[binary-encounter-Bethe (BEB) theory on Hartree-Fock orbitals with an ωB97M-V threshold] gaseous Si(nPr)F2, name: difluoro(propyl)silicon (remark: not checked against measurements): total electron impact ionisation cross-section at 70 eV = 11.8 Å², total electron impact ionisation cross-section at 100 eV = 11.9 Å², total electron impact ionisation cross-section at 200 eV = 9.85 Å², total electron impact ionisation cross-section at 500 eV = 6.00 Å², total electron impact ionisation cross-section at 1000 eV = 3.70 Å²
[DFT-r2SCAN] a-InGaZnO4 (low density, 4.75 g/cc), Ga atom (neighbours O at 1.83, 1.84 and 1.85 Å; H at 1.59 Å; nearest metal Zn at 2.96 Å; 1.59 Å from the defect) at an O vacancy holding one H (charge -1; as H on metal; the missing O was bonded to 1 In, 2 Ga and 1 Zn; nearest metals Ga at 1.9 Å, Ga at 2.2 Å, In at 2.3 Å, Ga at 2.9 Å and Zn at 3.0 Å) (remark: not checked against measurements; a learned potential made the glass; metals trap two of the electrons, and in HSE06 such forms are almost never as stable as charge +1; without the cell's charged background, about 0.2 eV higher per unit of positive charge; with the core hole its sign may differ): Ga 1s binding energy shift in the initial-state approximation, relative to the Ga mean in the pristine film = -0.17 eV, Ga 1s BE shift (initial state only, same atom, defective minus pristine) = -0.23 eV
[r2SCAN+rVV10] bare Si(111)-(2×2) surface with adatoms, reaction SnH4(g) → SnH3* + H* (dissociative adsorption; SnH3 goes to the Si adatom and H to the Si rest atom) at an adatom and the nearest rest atom (bare Si and bare Si), A = 1.54 nm² per surface cell (remark: not checked against measurements; other bonds change too; the product isn't quite the equation's): energy of reaction, from isolated reactants to product = -1.22 eV
[transition-state theory on ωB97M-V//r2SCAN+rVV10] amorphous SiO2 with 4.1 OH per nm², reaction MoOF4 → MoOF3* + F* at a full inhibitor layer of (dimethylamino)trimethylsilane (bound by SiMe3(NMe2) + H* → SiC3H9* + C2H7N; 2.8 per nm²), less one molecule per cell,, 1.45 nm² cell, gas at 10 Pa (remark: not checked against measurements; an unconfirmed saddle; one patch of a glass that a learned potential made; the slab has a lower form; with estimated vibrations): decadic logarithm of the rate coefficient in s⁻¹ for reaction out of the adsorbed state at 400 °C = 5.4
[CCSD(T)//ωB97X-D3(BJ)] the gas-phase dissociative ionization e⁻ + WOCl → WO⁺ + Cl + 2 e⁻ (remark: not checked against measurements; some of this molecule's thresholds have a large triples correction): thermodynamic threshold (T = 0 K) = 12.32 eV
[DFT-r2SCAN] monoclinic hafnium dioxide [P21/c], C at the O position (CO), O sublattice position coordinated by 3 Hf atoms, mean separation 2.08 Å, total spin magnetization 0 μB (charge state +6), 1 μB (charge state +5) (remark: it has rearranged away from the named sites; one charge is never the lowest (negative U); an unsure charge correction; such energies were too low in their lab check): Eem^vert (e⁻ capture, initial q = +6) = 1.13 eV
[transition-state theory on rev-vdW-DF2//r2SCAN+rVV10] bare Ru(0001), reaction HfCl4 → HfCl3* + Cl* at a full inhibitor layer of 3-hexyne (bound by hexyne → C6H9* + ½ H2; 3.2 per nm²), 1.57 nm² cell, gas at 10 Pa (remark: not checked against measurements; an unconfirmed saddle; the product can fall back, so it assumes a further step that takes 1 s; with estimated vibrations): log10 of the net turnover frequency in s⁻¹ at 150 °C, neglecting competing reactions = -19.6, log10 of the net turnover frequency in s⁻¹ at 250 °C, neglecting competing reactions = -18.4, log10 of the net turnover frequency in s⁻¹ at 350 °C, neglecting competing reactions = -17.5
[ωB97M-V/SMD//B3LYP-D4] third transition state in the aqueous cleavage of the Si-O bond of Si(OH)3-OGe(OH)3 (a cluster model of SiGe's oxide) by HF, 3 further explicit waters, etchant at 1 mol/L, associative path; at this point: Si-O breaks: WBI of the Si–O bond to the leaving group = 0.23, IAO atomic charge at the Si centre = 1.95 e, net atomic charge of the leaving O from IAO population analysis = -0.83 e